* clean (001)-oriented C54 TiSi₂ surface, surface Si atom (bonded to 3 Ti, and to C and Co of the adsorbate; 0.2 Å above the adsorbate-free surface's top heavy atom) beside reacted CoCp(CO)2 (split into C5H5Co (on Si and Ti), CO (on Ti) and CO (on Si and Ti)), adsorption density 0.64 nm⁻²: r²SCAN+rVV10 (remark: the thin slab distorts; the surface is metastable, as it has a lower form; other products may be lower) shortest bond length Si-Ti 2.65 Å, longest bond length Si-Ti 2.83 Å, bond length Si-C (to the adsorbate) 1.93 Å, bond length Si-Co (to the adsorbate) 2.20 Å